## ordered Sn0.2Si0.3Ge0.5 [#160], uniaxial strain ∥ [0001]: +1.5%
HSE06 results
remark: doubtful: the step to a band edge, which was taken from another method's bands, may not hold here
calculated E_g: 0.00 eV

## As3B2Ga [#156]
HSE06 results
calculated E_g: 0.42 eV

## Ba2NbO6Ru [#123]
PBE results
volume: 13.7 Å³ per atom

## BaGe (barium monogermanide) [#194], initial structure: wurtzite
PBE results
formation enthalpy: 0.20 eV/atom

## MgZnF4 [Cmmm], -2.25% biaxial strain in the (001) plane
HSE06@PBE results
calculated E_g: 7.63 eV

## CoNiO2 [#166]
r2SCAN results
max. atomic spin moment m_s: 2.547 μ_B

## YPb3 [Pm-3m]
AM05 results
formation enthalpy: -0.34 eV/atom
experiment: formation enthalpy = -112.1 kJ/mol, or -0.2905 eV/atom (direct isoperibol calorimetry)

## Pt8SiGe3 [P-6m2], at 2.5 GPa
PBEsol results
electronic DOS in a window of about ±0.4 eV centered on the Fermi energy: 0.448 states/eV per atom